At the HSE12s level, Cl(O) (site 2 of 4) in SrCaRu₂O₆ (Amm2, orthorhombic) (1 of 18 replaced) shows a D(E) averaged from about 0.4 eV below to about 0.4 eV above EF of 0.236 states/eV per atom.
According to DFT-HSE06, MgH₂OCl₂ (100) (Pnma, orthorhombic) (8.8 Å thick) has an E_vac − E_VBM of 8.24 eV.
At the DFT-PBEsol level, Ni(Pd) in TiPt₉Pd₂ (P4/mmm, tetragonal) (1 of 4 replaced) shows a D(E) averaged from about 0.4 eV below to about 0.4 eV above EF of 1.147 states/eV per atom, a spin polarisation in the vicinity of the Fermi level of -5.62 %, a net spin magnetization integrated over the cell of 0.907 μ_B and a maximum site-projected spin moment of 0.612 μ_B.
At the DFT-PBEsol level, Pb(Ga) in Cu₇GaSi₂ (I4/mmm, tetragonal) (1 of 5 replaced) shows an energy of substitution of 0.98 eV.
At the DFT-HSE06 level, the (100) surface of Cu2CdSiS4 (I-42m) (13.5 Å film) shows a conduction band minimum below the vacuum level of 4.83 eV.
At the DFT-r2SCAN level, WSiGe (Cmmm) shows a lattice constant a of 4.630 Å, a b of 7.987 Å, a c-axis lattice parameter of 4.624 Å, a calculated density of 11.05 g/cc, an average nearest-neighbor distance ⟨dNN⟩ of 2.621 Å and a mean interatomic distance between tungsten and its 10 nearest neighbouring atoms of 2.663 Å.
At the PBEsol+DMFT level, Ti₄NO (110) (I4₁md, tetragonal) (12.3 Å thick) shows a largest persistent d-electron local moment in the paramagnet of 0.700 μ_B, a largest instantaneous d-shell magnetic moment of 1.746 μ_B and an effective mass enhancement of 1.503.
According to HISS, LuBiO₃ (11-20) (R3c, rhombohedral) (5.9 Å thick) has a conduction band minimum below the vacuum level of 1.52 eV.